When Mo2Se7TeW2 (P3m1, no. 156) is calculated with GFN1-xTB (tight binding) (remark: without LO-TO splitting), the top zone-centre optical mode is 309 cm-1.

We ran Stillinger-Weber (force field) on ordered ZnS0.5Te0.5 (P-4m2, no. 115) (ε_biax = -1.5% in the (110) plane) (remark: without LO-TO splitting) and found that its top zone-centre optical mode is 428 cm-1.

We ran DFT-r2SCAN on GeMgN2 (R3m, no. 160) (remark: without LO-TO splitting) and found that its top zone-centre optical mode is 837 cm-1.

When In4Se3S (P3m1) is calculated with PET-OMAD-S+D3(BJ) (machine-learned potential) (remark: without LO-TO splitting), the top zone-centre optical mode is 268 cm-1.

When cubic AlLaO3 (Pm-3m, no. 221) is calculated with DFT-PBE (remark: without LO-TO splitting), the top zone-centre optical mode is 644 cm-1.

We ran DFT-PBE on SnSi4Ge5 (I-4m2) (remark: without LO-TO splitting) and found that its top zone-centre optical mode is 385 cm-1.

When IKPTi (R3m, no. 160) is calculated with MACE-MPA-0 (machine-learned potential) (remark: without LO-TO splitting), the top zone-centre optical mode is 285 cm-1.

We ran GFN1-xTB (tight binding) on Al4As3In3P4 (R3m, no. 160) (remark: without LO-TO splitting) and found that its top zone-centre optical mode is 417 cm-1.